1. In0.1875Ga0.8125As0.0625Sb0.9375/Al0.8125Ga0.1875As0.0625Sb0.9375 interface, coherently strained to (001)-oriented GaSb: HSE06 with spin–orbit coupling conduction band discontinuity ΔEc (positive if higher in Al0.8125Ga0.1875As0.0625Sb0.9375) 0.612 eV, valence band discontinuity ΔEv (positive if higher in In0.1875Ga0.8125As0.0625Sb0.9375) 0.440 eV, calculated bandgap of In0.1875Ga0.8125As0.0625Sb0.9375 0.380 eV, calculated bandgap of Al0.8125Ga0.1875As0.0625Sb0.9375 1.43 eV
2. AlSb0.625P0.375/Ga0.8125In0.1875As interface, coherently strained to (001)-oriented GaAs0.75Sb0.25: HSE06 with spin–orbit coupling conduction band discontinuity ΔEc (positive if higher in Ga0.8125In0.1875As) -0.457 eV, valence band discontinuity ΔEv (positive if higher in AlSb0.625P0.375) 0.136 eV, calculated bandgap of AlSb0.625P0.375 1.23 eV, calculated bandgap of Ga0.8125In0.1875As 0.911 eV
3. In0.1875Ga0.8125As0.3125Sb0.6875/In0.1875Al0.8125As0.125Sb0.875 interface, coherently strained to (001)-oriented InAs: HSE06 with spin–orbit coupling conduction band discontinuity ΔEc (positive if higher in In0.1875Al0.8125As0.125Sb0.875) 0.771 eV, valence band discontinuity ΔEv (positive if higher in In0.1875Ga0.8125As0.3125Sb0.6875) 0.261 eV, calculated bandgap of In0.1875Ga0.8125As0.3125Sb0.6875 0.340 eV, calculated bandgap of In0.1875Al0.8125As0.125Sb0.875 1.37 eV
4. Ge0.5Si0.5/Ge0.0625Si0.9375 interface, coherently strained to (001)-oriented Si: HSE06 with spin–orbit coupling conduction band discontinuity ΔEc (positive if higher in Ge0.0625Si0.9375) -0.164 eV, valence band discontinuity ΔEv (positive if higher in Ge0.5Si0.5) 0.456 eV, calculated bandgap of Ge0.5Si0.5 0.781 eV, calculated bandgap of Ge0.0625Si0.9375 1.07 eV
5. GaSb0.625P0.375/AlP interface, coherently strained to (001)-oriented Al0.0625Ga0.9375As: HSE06 with spin–orbit coupling conduction band discontinuity ΔEc (positive if higher in AlP) -0.608 eV, valence band discontinuity ΔEv (positive if higher in GaSb0.625P0.375) 1.57 eV, calculated bandgap of GaSb0.625P0.375 0.923 eV, calculated bandgap of AlP 1.88 eV
6. PbTiO3/CaSn0.5Ge0.5O3 on NdGaO3(001): a dielectric-dependent hybrid with spin–orbit coupling (remark: this method failed a lab check: barrier for electrons) conduction band discontinuity ΔEc (positive if higher in CaSn0.5Ge0.5O3) 0.597 eV
7. In0.125Ga0.875As0.8125P0.1875/Al0.75Ga0.25As on GaAs(001): HSE06 with spin–orbit coupling conduction band discontinuity ΔEc (positive if higher in Al0.75Ga0.25As) 0.278 eV, valence band discontinuity ΔEv (positive if higher in In0.125Ga0.875As0.8125P0.1875) 0.381 eV, calculated bandgap of In0.125Ga0.875As0.8125P0.1875 1.30 eV, calculated bandgap of Al0.75Ga0.25As 1.96 eV
8. β-Al0.5In0.25Ga1.25O3/β-Al1.5Ga0.5O3 on β-Al1.5In0.25Ga0.25O3(001): a dielectric-dependent hybrid with spin–orbit coupling conduction band discontinuity ΔEc (positive if higher in β-Al1.5Ga0.5O3) 1.20 eV, calculated bandgap of β-Al0.5In0.25Ga1.25O3 5.26 eV, calculated bandgap of β-Al1.5Ga0.5O3 6.83 eV